Simulation summary

rev-vdW-DF2 gives Nb2Re2S7Te (Pm, no. 6) an electron effective mass m* of 1.45 m_e. LDA gives BaVNiP2 (I-4m2, no. 119) a cell volume per atom of 18 Å³/atom. PET-MAD-S 1.6 (machine-learned potential) predicts that TiV3C3 (R3m, no. 160) has a lowest ω_opt(Γ) (< 0 if imaginary) of 107.4 cm-1. r²SCAN+D4 predicts that xenon (Im-3m, no. 229) (under 1.5 GPa) has a 50th-percentile optical transition energy of 10.56 eV. PET-OMat-S (machine-learned potential) gives Ti8Fe2InGa5 (I4/mmm, no. 139) (remark: doubtful: the cell is unstable against strain in DFT) a VRH shear modulus G of 44.41 GPa, a Hill Young's modulus E_H of 118.4 GPa, a C11 of 162.3 GPa, a C12 of 87.52 GPa, a C13 of 103.8 GPa and a C33 of 152.5 GPa. PBEsol+DMFT predicts that HfCrRuAl (F-43m, no. 216) (+1.6% (111) biaxial strain) has a calculated band gap of 0.3 eV. rev-vdW-DF2 predicts that CB4Cl6O (R3m, no. 160) (remark: doubtful: the result may have an error that comes from the set-up or the analysis) has an electron effective mass m* of 2.35 m_e. BEEF-vdW gives Ca2Hf2Ni11Pd (I4/mmm, no. 139) a net magnetic moment μ of 0.1 μB/atom.